{"compound": "an O vacancy with added 2 F near the interface of amorphous HfO2 on amorphous SiO2", "system": "1.2 Å into the amorphous HfO2 from interface 1", "method": "HSE06 hybrid DFT", "remark": "one site in one model; shallow levels aren't counted; includes a wider rearrangement of the stack", "stable charge across the gap of amorphous HfO2 [e]": 0.00}